DFT results

According to MACE-MPA-0 (machine-learned potential), tetragonal YNiCuSi₂ (I-4m2) has a heat of formation of -0.73 eV/atom.

At the PBEsol level, tetragonal TaMoSi₂P₂ (P4mm) shows an elastic stiffness c33 of 414.0 GPa, an elastic stiffness c44 of 111.8 GPa, a directionally averaged bare plasma frequency of 3.459 eV, an in-plane Drude plasma frequency of 3.543 eV, an unscreened plasma frequency along c of 3.286 eV and a (ρλ)_avg over directions of 18.04 10⁻¹⁶ Ω m².

At the PBEsol level, CdSnO3 (P21/m) shows a B_0 of 109 GPa. Experimentally, CdSnO3 (phase not stated) has a bulk modulus of 185 GPa.

According to PBEsol, cubic Ba₂AlBiO₆ (Fm-3m) (remark: without LO-TO splitting) has an ω_max(Γ) of 676 cm^-1.